Compound & Symmetry & Theory & Mass per unit volume [g/cc] & Formation energy ΔE$_{cp}$ relative to the most competing phases [meV per atom] & E$_{coh}$ [eV atom⁻¹] & experimental value \\
\hline
CuNiSbS$_3$ & #19 & r²SCAN & 5.04 & -8 & 3.70 & density = 4.97 g/cm³ (lapieite) \\